{"formula": "methylated amorphous SiO2 (a model of SiOCH), with 2.8 Si-CH3 and 1.4 OH per nm²", "case": "reaction Hacac → acac* + H* (by O-H scission, opening one of the surface's Si-O bonds; Hacac = acetylacetone (enol)), 1.45 nm² cell, gas at 10 Pa", "xc": "transition-state theory on optB88-vdW//r2SCAN+rVV10", "remark": "r2SCAN+rVV10 missed its lab check on sticking probabilities; a lower path may exist; one patch of a glass that a learned potential made; the slab may have a lower form; with estimated vibrations", "log10 k_fwd (k_fwd in s⁻¹, adsorbed reactant) at 250 °C": -4.7}
{"formula": "NH2/NH-terminated amorphous Si3N4 (4.3 NH2/nm², 4.3 NH/nm²)", "case": "reaction N-H* + MoCp2H2 → N-MoH(C5H5)2* + H2 (MoCp2H2 = bis(cyclopentadienyl)dihydridomolybdenum) at a full inhibitor layer of acetylacetone (enol) (bound by Hacac + NH2* → C5H7O2* + NH3; 3.4 per nm²), less one molecule per cell,, 1.16 nm² cell, gas at 10 Pa", "xc": "transition-state theory on optB88-vdW//r2SCAN+rVV10", "remark": "not checked against measurements; a spectator ligand has slipped on or left its metal; an unconfirmed saddle; its edge-sharing tetrahedra may be unusually reactive; one patch of a glass that a learned potential made; the slab has a lower form; with estimated vibrations", "log10 k_fwd (k_fwd in s⁻¹, adsorbed reactant) at 250 °C": -17.9}